## IGZO (space group R3m, #160), point defect Be_Zn, ordered structure, neutral charge state, defect concentration 1×10²⁰ cm⁻³
r2SCAN + T-matrix and Boltzmann transport results
remark: this method missed its lab check; the real, disordered material conducts heat much less well
mode-averaged phonon-defect scattering rate at 0.5 THz with only the interatomic force constants (IFCs) perturbed: 0.018 ns⁻¹
mode-averaged phonon-defect scattering rate at 1 THz with only the interatomic force constants (IFCs) perturbed: 0.24 ns⁻¹
mode-averaged phonon-defect scattering rate at 1.5 THz with only the interatomic force constants (IFCs) perturbed: 1.6 ns⁻¹